{"compound": "monoclinic zirconium(IV) oxide", "system": "V_O, charge 0, on the O site with 4 Zr at 2.15 to 2.27 Å, atom: Zr with 6 O at 2.05 to 2.26 Å, 2.2 Å from the defect", "method": "r2SCAN ΔSCF", "remark": "such values missed their lab check, which had only other elements", "Zr 3d core-level binding energy shift from the defect-free crystal [eV]": -0.97, "initial-state term of ΔEB(Zr 3d) (defective minus perfect crystal) [eV]": -0.43, "core-hole screening component of the zirconium 3d XPS chemical shift vs. the defect-free crystal [eV]": -0.54}
{"compound": "α-cristobalite SiO2(101) with mixed OSiMe3/OH termination (2.4 and 2.4 nm⁻², respectively)", "system": "etch step (*O)Si(CH3)3 + HCl(g) + H2O(g) → (*O)SiCl(CH3)2 + CH4(g) + H2O(g) (HCl replacing CH3, with H2O as the proton's relay), A = 1.63 nm² per surface cell", "method": "ωB97M-V//r2SCAN+rVV10", "remark": "not checked against measurements", "co-adsorption energy of both molecules before reaction (negative if bound) [eV]": -1.12, "energy change of reaction, separated reactants to products after desorption [eV]": -1.24, "E(adsorbed products) − E(separated reactants) [eV]": -1.75, "co-desorption energy of the two gaseous products [eV]": 0.51}
{"compound": "N(CH3)2* on Si-terminated C54-TiSi2(111)", "method": "RPBE//rev-vdW-DF2", "remark": "the same calculation in rev-vdW-DF2 missed its lab check", "E_f [CH4(g)/NH3(g)/H2(g) reference] [eV]": 2.11}
{"compound": "InGaZnO4 (amorphous)", "system": "In atom (bonded to 6 O; to 5 O without the defect; 3.95 Å from the defect) at an O vacancy (charge +2; the missing O was bonded to 1 In, 1 Ga and 1 Zn; nearest metals Ga at 2.1 Å, Zn at 2.1 Å, In at 2.5 Å, Ga at 3.0 Å and Zn at 3.4 Å)", "method": "r²SCAN", "remark": "not checked against measurements; a learned potential made the glass; without the cell's charged background, about 0.2 eV higher per unit of positive charge; with the core hole its sign may differ", "initial-state contribution to the In 1s binding energy shift from the average over In atoms in the defect-free film [eV]": 0.07, "initial-state ΔBE(In 1s) vs. the same atom without the defect [eV]": 0.46}
{"compound": "AlCl3F on the Al-terminated (110) surface of Al3Ta", "method": "optB88-vdW//rev-vdW-DF2", "remark": "the same calculation in rev-vdW-DF2 missed its lab check", "E_f (vs. Al(s), HCl(g), HF(g), H2(g)) [eV]": -7.52}
{"compound": "clean (100) surface of silicon with p(2×2) ordering of buckled dimers", "system": "F atom (bonded to Ta; F-Ta 1.88 Å; one of 3 alike) of intact adsorbed TaF5, surface concentration Γ = 0.85 nm⁻²", "method": "r2SCAN on r2SCAN+rVV10 geometries", "remark": "partly dissociated, with a bond stretched by over 18%; less sure, as electrons probably drifted into a level that the hole pulls down", "QTAIM charge of F in the presence of the core hole, including the hole's charge [e]": 0.03, "change in adsorbate Bader electron population from the ground state to the core-hole state (overestimates electron transfer)": 0.32}
{"compound": "monoclinic HfO2", "space_group": "P21/c", "system": "Al on Hf's site, charge -1, C1 symmetry", "method": "PBEsol at r2SCAN's lattice", "average distance between the defect Al atom and 2 neighboring O atoms [Å]": 1.900}
{"compound": "decomposition of adsorbed IrO(hfac) to adsorbed IrO and adsorbed hfac on Ir(211)", "system": "hfac: hexafluoroacetylacetonate", "method": "rev-vdW-DF2", "remark": "this method puts whole depositions too far uphill", "ΔE_rxn (species adsorbed separately) [eV]": -0.76}
{"compound": "hafnium zirconate", "space_group": "#4", "system": "Ga_Hf, ordered phase of the alloy", "method": "r²SCAN", "QTAIM charge of the Ga atom with the defect in the +1 charge state [e]": 2.02, "QTAIM charge of the Ga atom with the defect in the -1 charge state [e]": 2.00}
{"compound": "4H-carborundum", "space_group": "#186", "system": "(O_i–B_C) defect complex, 4H polytype, charge 0, spin 1/2, on the hexagonal site of C, about Cs symmetry, nucleus: Si with 1 O at 1.63 Å and 3 C at 1.85 Å, 2.68 Å from the atom with the most spin", "method": "r2SCAN on HSE06 geometries", "remark": "this charge is never the stable one", "net spin within the atom's Voronoi cell [electrons]": 0.018}
{"compound": "a-InGaZnO (In:Ga:Zn = 4:2:3)", "system": "O atom (bonded to 2 In and 1 Zn; 3.69 Å from the defect) at interstitial H (charge -1; as a hydroxyl; nearest metals Zn at 2.7 Å, Ga at 2.7 Å, Zn at 2.7 Å, In at 2.8 Å and In at 3.0 Å)", "method": "r²SCAN", "remark": "not checked against measurements; a learned potential made the glass; metals trap two of the electrons, and in HSE06 such forms are almost never as stable as charge +1; includes a lasting rearrangement of the glass; without the cell's charged background, about 0.2 eV higher per unit of positive charge; with the core hole its sign may differ", "initial-state contribution to the O 1s binding energy shift from the average over O atoms in the defect-free film [eV]": -0.43, "initial-state ΔBE(O 1s) vs. the same atom without the defect [eV]": -0.11}
{"compound": "bare Ru(0001)", "system": "methoxo(methyl)bis(methylcyclopentadienyl)hafnium adsorbed on a full inhibitor layer of butanethiol (bound by BuSH → C4H9S* + ½ H2; 5.7 per nm²), less one molecule per cell,, 1.57 nm² cell", "method": "transition-state theory on rev-vdW-DF2//r2SCAN+rVV10", "remark": "not checked against measurements; with estimated vibrations", "log10 k_des (k_des in s⁻¹) for desorption of the intact molecule at 150 °C": 12.0}
{"compound": "O-deficient, Pb-doped monoclinic ZrO2 (P21/c), 6.25% of cation sites holding Pb and 3.12% of O sites empty for charge neutrality", "system": "fully relaxed Zr30Pb2O62 supercell, one special quasi-random structure", "method": "r²SCAN", "remark": "not checked against measurements", "mean optical dielectric constant": 4.98}
{"compound": "reaction IrF4(g) → IrF3(g) + F(g)", "method": "ωB97M-V//ωB97X-D3(BJ)", "remark": "not checked against measurements", "BDE at 0 K [eV]": 3.76}
{"compound": "rutile TiO2 with 1 Hf for Ti in 8 formula units", "system": "(001) film at +2% biaxial strain, space group C2, the ideal rutile cell's axes a ≤ b", "method": "PBEsol on r2SCAN+rVV10 geometries", "remark": "this method missed its lab check", "aa component of the electronic dielectric tensor": 6.44, "bb component of the electronic dielectric tensor": 6.44, "high-frequency relative permittivity parallel to the c axis": 7.99}
{"compound": "magnesium- and silicon-codoped wurtzite AlN, with 8.33% and 8.33% of cation sites occupied, respectively", "system": "(0001) film, biaxial strain ε = -3%, one quasi-random cation arrangement in an Al40Mg4Si4N48 cell", "method": "r2SCAN+rVV10", "effective coordination number of N": 3.8, "mean bond length of nitrogen atoms [Å]": 1.853}
{"compound": "one Rb interstitial in carbon-doped oxide (SiCOH) with one in four bridges being CH2", "system": "in charge state +1, mean value across supercells", "method": "HSE06 on r2SCAN geometries", "remark": "not checked against measurements; the glass is a bond-switching model", "overall barrier to travel 10 Å from the most stable position [eV]": 1.35}
{"compound": "bare TiN(100)", "system": "F atom (bonded to Ti of the surface) of adsorbed atomic F, coverage 0.86 per nm²", "method": "PBEsol ΔSCF on r2SCAN+rVV10 geometries", "remark": "its lab check passed, but had no case like this", "F 1s binding energy (referenced to the Fermi level, calibrated to one measured line) [eV]": 683.97}
{"compound": "perovskite phase of NaTaO3", "system": "(001) film at -3% biaxial strain, space group Pna21, pseudocubic axes a ≤ b, single domain at 0 K and fixed strain", "method": "PBEsol", "remark": "the same calculation in r2SCAN+rVV10 missed its lab check; the cell is polar, so this may be a frozen ferroelectric's response; the soft mode is very sensitive to the pseudopotentials", "minimum eigenvalue of the total (electronic + ionic) dielectric tensor": 53.3, "second-largest eigenvalue of the total (electronic + ionic) dielectric tensor": 57.0, "static relative permittivity εr (maximum principal value)": 92.1}
{"compound": "aqueous conversion of [WO3(C2H4NO2)(OH)]²⁻ (distorted octahedral, singlet, ligand bound by 1 amine N and 1 carboxyl O) to [WO2(C2H4NO2)(OH)3]²⁻ (octahedral, singlet, ligand bound by 1 amine N)", "system": "balanced by liquid water; ligand, in any protonation state: glycinate", "method": "r2SCAN-D4/SMD//B3LYP-D4 with no outer waters", "remark": "not checked against measurements", "ΔG⦵ at 25 °C [kJ/mol]": 20.6}
{"compound": "ZnO (P63mc) with Sc on 6.25% of the Zn sites (2.6×10²¹ cm⁻³)", "system": "periodic array of neutral dopants, at the undoped r2SCAN lattice, no spin-orbit coupling", "method": "LAK on r2SCAN geometries", "remark": "the same calculation in HSE06 missed its lab check", "theoretical doping-induced band gap change between the host-like band edges [eV]": 0.051}
{"compound": "P21/c monoclinic phase of Hf0.5Zr0.5O2 with Ti dopants occupying 6.25% of cation sites", "system": "polar-phase (001) in-plane lattice, ε∥ = -2%, this phase in its lowest-energy epitaxial orientation, single quasirandom Hf15Zr15Ti2O64 supercell", "method": "HSE06 on r2SCAN+rVV10 geometries", "remark": "not checked against measurements", "theoretical Eg (counting any defect levels) [eV]": 4.81}
{"compound": "lithium strontium germanide LiSr2Ge3", "space_group": "#58", "system": "r2SCAN-optimized geometry with lattice parameters c < a < b", "method": "HSE06 + Boltzmann transport with a constant mean free path", "remark": "the same calculation in r2SCAN missed its lab check; so anisotropic that a polycrystal's value can lie far from the mean; numerically unsure, as it hardly conducts in one direction", "effective carrier density derived from the magnitude of the averaged Hall coefficient at 295 K [×10²² cm⁻³]": 0.427}
{"compound": "gaseous CoCp", "system": "name: (cyclopentadienyl)cobalt", "method": "ωB97X-D3(BJ)", "energy of zero-point vibrations [eV]": 2.233}